{"formula": "CuRbO₂", "sg": "Cmcm, No. 63", "case": "spin polarisation off", "xc": "DFT-r2SCAN", "bulk modulus [GPa]": 38}
{"formula": "Mn₁₂LaB₆", "sg": "C2/m, No. 12", "case": "spin polarisation off", "xc": "DFT-r2SCAN", "crystallographic density D_x [g/cc]": 7.54, "atomisation energy per atom [eV/atom]": 4.16, "D(E_F) [per eV per atom]": 1.267}
{"formula": "Al₃CuTe₅", "sg": "C222₁, No. 20", "xc": "DFT-HSE06", "calculated min. direct gap [eV]": 1.63}
{"formula": "NbS2Br2", "sg": "C2/m", "xc": "HSEsol", "mean atomic volume [A^3/atom]": 25}